Simulation summary

* La8PdSn2 [C2/m]: r²SCAN N(EF) with SOC 0.92 per eV per atom
* La2Mg4NiPt [Amm2]: r²SCAN N(EF) with SOC 0.54 per eV per atom, cohesive energy including spin-orbit coupling 3.50 eV atom⁻¹
* IrSc4Te [Pnma]: r²SCAN N(EF) with SOC 0.69 per eV per atom
* LaYAg2Pb2 [P3m1]: r²SCAN N(EF) with SOC 0.12 per eV per atom
* TaZn8Zr3 [R3m]: r²SCAN N(EF) with SOC 0.40 per eV per atom, cohesive energy including spin-orbit coupling 3.30 eV atom⁻¹
* Cu4Hf3Ni2 [P-62m]: r²SCAN N(EF) with SOC 0.51 per eV per atom, cohesive energy including spin-orbit coupling 5.06 eV atom⁻¹
* NaAgPo [P4/nmm]: r2SCAN+rVV10 N(EF) with SOC 0.00 per eV per atom
* RaCo2CmO5 [P4/mmm]: r2SCAN+U N(EF) with SOC 0.37 per eV per atom
* AuOY3 [Cmcm]: r²SCAN N(EF) with SOC 0.74 per eV per atom
* Pd8SnSb2 [Cm]: r²SCAN N(EF) with SOC 0.37 per eV per atom
* ordered W0.75Mo0.25Te0.5Se0.5S [P3m1]: r2SCAN+rVV10 N(EF) with SOC 0.08 per eV per atom
* Cu4HfSi4Zr2 [Immm]: r²SCAN N(EF) with SOC 0.43 per eV per atom, cohesive energy including spin-orbit coupling 5.25 eV atom⁻¹
* Mg2Pd5SnSi2 [P4/mbm]: r²SCAN N(EF) with SOC 0.30 per eV per atom
* Ca2AuGe2Si [Fmmm]: r²SCAN N(EF) with SOC 0.15 per eV per atom
* FePt5As [P4/mmm]: r²SCAN N(EF) with SOC 0.24 per eV per atom
* Ba2LaIr [R3m]: r²SCAN N(EF) with SOC 0.57 per eV per atom
* Au2InSn [Pmmn]: r²SCAN N(EF) with SOC 0.29 per eV per atom
* La3RuSn2 [Pnma]: r²SCAN N(EF) with SOC 0.69 per eV per atom
* Sc3Sn5 [Fddd]: r²SCAN N(EF) with SOC 0.45 per eV per atom
* AmPo6Tl9 [I4/m]: r2SCAN+rVV10 N(EF) with SOC 0.53 per eV per atom
* CPoSc2 [P6_3/mmc]: r²SCAN N(EF) with SOC 0.42 per eV per atom
* AuGeLaMg2 [I4mm]: r²SCAN N(EF) with SOC 0.30 per eV per atom
* Cu3Au-type Ir3Zr: r²SCAN N(EF) with SOC 0.65 per eV per atom, cohesive energy including spin-orbit coupling 6.98 eV atom⁻¹
* PaSi2 [P6/mmm]: r²SCAN N(EF) with SOC 0.99 per eV per atom
* BrIrLa2 [R-3m]: r2SCAN+rVV10 N(EF) with SOC 0.32 per eV per atom
* La2Rh2Sn [Immm]: r²SCAN N(EF) with SOC 0.83 per eV per atom
* NbTe4Zr4 [I4/m]: r²SCAN N(EF) with SOC 0.47 per eV per atom
* Ca2HfK3O6 [C2/m]: r²SCAN N(EF) with SOC 0.72 per eV per atom, cohesive energy including spin-orbit coupling 5.07 eV atom⁻¹
* AlGa5Sn [P4/mmm]: r²SCAN N(EF) with SOC 0.38 per eV per atom
* P4TeY5 [Immm]: r²SCAN N(EF) with SOC 0.19 per eV per atom
* FeHf3Mn2 [P4/mmm]: r²SCAN N(EF) with SOC 0.76 per eV per atom, cohesive energy including spin-orbit coupling 4.91 eV atom⁻¹
* AgAu6Zn4 [I-42m]: r²SCAN N(EF) with SOC 0.24 per eV per atom